Within r2SCAN+rVV10 with HSE06 band edges, R-3 CaSnF6(01-12) on P21/c La2Si2O7(001) is found to have a VBO (CaSnF$_{6}$ − La$_{2}$Si$_{2}$O$_{7}$) of -3.54 eV and a CBO (CaSnF$_{6}$ − La$_{2}$Si$_{2}$O$_{7}$) of -2.52 eV.
I4/mmm Ba2ZrO4(110) on C2/c Ta2O5(100) was studied in r2SCAN+rVV10 with HSE06 band edges, where its VBO (Ba$_{2}$ZrO$_{4}$ − Ta$_{2}$O$_{5}$) equals 0.59 eV and its CBO (Ba$_{2}$ZrO$_{4}$ − Ta$_{2}$O$_{5}$) equals 0.51 eV.
SiO$_{2}$(001) (I$\bar{4}$2d) grown on cubic RbCaF$_{3}$(100) was studied in r2SCAN+rVV10 with HSE06 band edges, where its VBO (SiO$_{2}$ − RbCaF$_{3}$) equals -0.19 eV and its CBO (SiO$_{2}$ − RbCaF$_{3}$) equals -1.08 eV.
PbFCl-type LaSF(001) grown on palmierite-type Ba$_{3}$P$_{2}$O$_{8}$(0001) was studied in r2SCAN+rVV10 with HSE06 band edges, where its VBO (LaSF − Ba$_{3}$P$_{2}$O$_{8}$) equals -1.24 eV and its CBO (LaSF − Ba$_{3}$P$_{2}$O$_{8}$) equals -5.94 eV.
P4/nmm BiOI(001) on P63mc BeO(10-10) was studied in r2SCAN+rVV10 with HSE06 band edges, where its VBO (BiOI − BeO) equals 1.47 eV.
Within r2SCAN+rVV10 with HSE06 band edges, cubic RbAu(110) grown on orthorhombic RuSb$_{2}$(110) is found to have a VBO (RbAu − RuSb$_{2}$) of 0.14 eV and a CBO (RbAu − RuSb$_{2}$) of -0.20 eV.
monoclinic V$_{2}$O$_{5}$(001) grown on orthorhombic CaSc$_{2}$O$_{4}$(100) was studied in r2SCAN+rVV10 with HSE06 band edges, where its VBO (V$_{2}$O$_{5}$ − CaSc$_{2}$O$_{4}$) equals -1.82 eV and its CBO (V$_{2}$O$_{5}$ − CaSc$_{2}$O$_{4}$) equals -4.18 eV.
Fm-3m Cs2PtCl6(100) on Cmcm InPO4(011) was studied in r2SCAN+rVV10 with HSE06 band edges, where its VBO (Cs$_{2}$PtCl$_{6}$ − InPO$_{4}$) equals 1.55 eV and its CBO (Cs$_{2}$PtCl$_{6}$ − InPO$_{4}$) equals 0.18 eV.